* TaCu2 intermetallic [#71]: rVV10 DOS within ~0.2 eV of EF 0.413 states/eV per atom, Fermi velocity averaged over the Fermi surface 4.553 10⁵ m/s
* LiInTe2 (lithium indium telluride) [#164], +1.5% uniaxial strain along [11-20]: DFT-LDA (remark: without LO-TO splitting) highest-frequency Γ mode without LO–TO splitting 258 1/cm
* magnesium yttrium lutetium oxide (MgYLu2O) [#123]: r²SCAN electron-phonon resistivity at 300 K 36 μΩ cm
* In2AlBi3 [Cm], on the lattice of In2AlSb3: GGA-PBEsol mean NN distance 2.882 Å, mean radius of the first coordination shell around the bismuth site 3.137 Å
* RbCdIrH6 [F-43m]: revTPSS V/N 12 Å³ per atom
* face-centered cubic iridium, +0.8% biaxial strain in the (111) plane: GGA-PBEsol ρ0λ within the basal plane 3.688 10⁻¹⁶ Ω m², product of resistivity and electron mean free path along the c direction 3.782 10⁻¹⁶ Ω m², strain energy 4.570 meV per atom, mean biaxial stress (tension positive) 6.363 GPa
* indium gallium nitride (In2GaN3) [#164], +2% biaxial strain in the (0001) plane, other dimensions held: HSE06@PBE calculated direct gap Eg,dir 1.238 eV
* Cs2PbF2At2 [#139], at 1.5 GPa: HSE V/N 34 Å³ per atom
* Fr2NaGaCl5F [I4mm]: r2SCAN+D3(BJ)-ATM (remark: without LO-TO splitting) highest-frequency Γ mode without LO–TO splitting 455 1/cm
* SrMgAl4 intermetallic [#65]: HSE DOS within ~0.4 eV of EF 0.404 states/eV per atom
* In2BBi3 [#8]: GGA-PBEsol formation energy 0.4 eV atom⁻¹
* zinc-blende cobalt mononitride, at 12 GPa: r²SCAN lattice parameter a 4.158 Å, ρ_calc 6.740 g/cm^3, mean NN distance 1.800 Å, shortest bond length from N to its first coordination sphere 1.800 Å, maximum distance from N to its first-shell neighbors 1.800 Å, volume change -3.966 % [lab value: CoN (zinc blende, F-43m) at ambient pressure: a = 4.28 Å]
* CsPbCl3 [I4/mcm]: DFT-LDA calculated direct gap Eg,dir 2.122 eV
* Ti2TaW3 intermetallic [#65]: GGA-PBEsol calculated bandgap energy 0.0 eV
* CsYO2 [R-3m]: PET-MAD-S 1.6 (machine-learned potential) V/N 19 Å³ per atom
* SrMg2H6 [P4/mmm]: MS2 (remark: doubtful) electron effective mass 0.49 m₀
* RbRuF6 (rubidium hexafluororuthenate(V)) [#166]: vdW-DF2 V/N 17 Å³ per atom
* potassium rubidium yttrium iodide (K2RbYI6) [#146]: PET-MAD-S 1.6 (machine-learned potential) frequency of the lowest Γ-point optical mode (negative values denote imaginary frequencies) 26.31 1/cm
* cobalt aluminum indium germanide (Co4AlIn2Ge) [#47], +4.5% biaxial strain in the (001) plane, other dimensions held: DFT-LDA total magnetic moment per atom 0.3 μB/atom
* calcium yttrium gold oxide (Ca2YAuO6) [#225]: GGA-PBEsol (remark: doubtful) harmonic average of the effective mass of holes over crystal directions 1.921 m₀
* VTiSi [P4/nmm], on the lattice of ZrTiSi: SCAN calculated bandgap energy 0.0 eV
* In3GaP3Sb [#160], -3% uniaxial strain along [1-100]: r²SCAN calculated direct gap Eg,dir 0.280 eV
* LuIr2B2N [#139]: GGA-PBEsol V/N 12 Å³ per atom
* zinc-blende gallium nitride [#216], +2% biaxial strain in the (110) plane: RS-DDH calculated bandgap energy 2.7 eV [lab value: unstrained GaN (zincblende, F-43m): band gap = 3.23 eV (298 K)]
* titanium vanadium cobalt antimonide (TiVCo2Sb2) [#115]: DFT-LDA total magnetic moment per atom 0.2 μB/atom
* Ag3Pt5 [Amm2]: r²SCAN V/N 16 Å³ per atom
* Zr2MoAu [Fm-3m]: PET-OMat-S (machine-learned potential) formation energy -0.3 eV atom⁻¹
* AlBN2 [#8], +1.5% biaxial strain in the (001) plane: DSH calculated bandgap energy 4.9 eV
* K2NaH2F [Cmcm]: r²SCAN mean nearest-neighbour (NN) distance of sodium for a coordination number of 6 2.565 Å
* SrCaYAgSe4 [#10]: SevenNet-l3i5 (machine-learned potential) polycrystalline transverse sound velocity 2.063 km s⁻¹, θD from the mean sound velocity 229.9 K
* Rb2SeO2F4 [#139]: SevenNet-0 (machine-learned potential) compression modulus 17 GPa
* Bi3S3Te2 [#139]: HSE06+D3(BJ) formation energy -0.1 eV atom⁻¹